1. hexagonal GaN, N-on-Ga antisite, charge +1, C3v symmetry, local vibrational mode: the highest of 5, 2-fold degenerate: DFT (r2SCAN) (remark: may lie within the host's longitudinal optical band) vibrational frequency in the harmonic approximation 772 cm-1, harmonic vibrational frequency ω calculated with the smaller number of displacements used for comparing DFT functionals 776 cm-1, harmonic LVM frequency (defect nitrogen as ¹⁵N instead of ¹⁴N) 762 cm-1
2. TiN (titanium nitride) (No. 225): DFT (r2SCAN) (remark: not checked against measurements) bulk ballistic G/A along [1-10] (T = 300 K) 1.26 ×10¹⁵ S/m²
3. AlBrI2 on Al-terminated γ-TiAl(110): detailed balance with unit sticking on r²SCAN+rVV10//rev-vdW-DF2 (remark: the same calculation in rev-vdW-DF2 missed its lab check on binding energies; some starts fell apart, so it may be short-lived; the slab's lower magnetic state isn't used) log10(k_des/s⁻¹) at 200 °C -6.9, log10(k_des/s⁻¹) at 300 °C -2.7, log10(k_des/s⁻¹) at 400 °C 0.2
4. the gas-phase dissociative ionization e⁻ + PtCp(OH) → Pt(OH)⁺ + Cp + 2 e⁻: r²SCAN-D4//ωB97X-D3(BJ) (remark: not checked against measurements) thermodynamic threshold (T = 0 K) 12.72 eV
5. germanium-doped GaAs (F-43m) with a dopant concentration of 6.9×10²⁰ atoms/cm³ (3.12% of the gallium replaced), periodic array of neutral dopants, at the undoped r2SCAN lattice, no spin-orbit coupling: HSE06 on r²SCAN geometries (remark: this method missed its lab check) computed band gap change of the undoped host at the same electron concentration in a jellium background -0.016 eV
6. the gas-phase dissociation LaOF⁻ → LaF⁻ + O: ωB97M-V//ωB97X-D3(BJ) (remark: not checked against measurements; the ion may have a lower form) energy of dissociation at 0 K 7.30 eV
7. amorphous HfO2 film with TiN(001) top and bottom electrodes and 5.2 × 10¹⁴ cm⁻² of extra oxygen, N atom (bonded to 4 Ti at 1.98 to 2.07 Å; 2.2 Å from the defect's centre; in the electrode's outer plane) at a Ti vacancy (in the electrode's outer plane) in a stack: DFT (r2SCAN) (remark: one small model of the interface; the stack has a lower, rebuilt form; atoms move off their sites) ground-state atoms-in-molecules (AIM) charge on N -1.59 e
8. alpha-quartz SiO2 (No. 154), As-for-Si substitution paired with an Al-for-Si substitution, charge -1, spin 1/2, about C1 symmetry, nucleus: O with 2 Si at 1.62 Å, 4.19 Å from the atom with the most spin: hybrid DFT (HSE06) (remark: this charge is never the stable one) ¹⁷O A-tensor eigenvalue of smallest magnitude -1.36 MHz, principal component of A(¹⁷O) with the second-largest magnitude -1.44 MHz, ¹⁷O HFC principal value A_ii (greatest in magnitude) -8.74 MHz, core-polarization contribution to the ¹⁷O isotropic hyperfine coupling constant 1.86 MHz
9. gas-phase reaction Nb(CH3O)5 → Nb(CH3O)4 + CH3O: PBE0-D3(BJ) (remark: not checked against measurements) reaction enthalpy Δ_rH at T = 298 K 354.7 kJ/mol, molar reaction entropy at 298 K, 1 bar 189 J/(mol K)
10. bare Ru(0001), tetrakis(tert-butoxo)hafnium adsorbed on a full inhibitor layer of butanal (bound by butanal → C4H7O* + ½ H2; 3.8 per nm²), less one molecule per cell,, 1.57 nm² cell: rev-vdW-DF2//r²SCAN+rVV10 (remark: not checked against measurements; the inhibitors move aside, over an unknown barrier) molecular adsorption energy (negative if bound) -1.00 eV
11. amorphous InZnO_x (In/Zn = 5/1), In atom (bonded to 5 O; to 6 O without the defect; 2.80 Å from the defect) at an O vacancy (charge +2; the missing O was bonded to 4 In and 1 Zn; nearest metals Zn at 2.2 Å, In at 2.5 Å, In at 2.6 Å, In at 2.7 Å and In at 2.8 Å): DFT (r2SCAN) (remark: such values missed their lab check, which had only other elements; a learned potential made the glass; the sign means little, as η is near 1) ¹¹⁵In NMR quadrupolar coupling parameter C_Q 201 MHz, quadrupolar asymmetry parameter η_Q 0.90
12. 0.5 ML O(3-fold hollow)/Mo(110)-(2×1), surface Mo atom (bonded to O and 10 Mo, and to C of the adsorbate; 1.1 Å below the adsorbate-free surface's top heavy atom) beside intact adsorbed benzaldehyde, coverage 0.89 per nm²: r²SCAN on r²SCAN+rVV10 geometries initial-state Bader charge of Mo (no core hole) 0.51 e, Bader charge on Mo in the core-hole state, including the charge of the hole 0.05 e